Simulation summary

crystal & space group & theory & maximum longitudinal piezoelectric stress coefficient [C m⁻²] & longitudinal d_max [pC/N] & max. shear d coefficient [pC/N] & absolute value of the hydrostatic piezoelectric modulus d_h [pC/N] & maximum g_33 over all directions [mV m/N] & largest squared electromechanical coupling coefficient for thickness vibration [%] \\
\hline
half-Heusler LiCdAs & F-43m & r²SCAN & 0.01 & 0.1 & 0.2 & 0.0 & 0.6 & 0.0 \\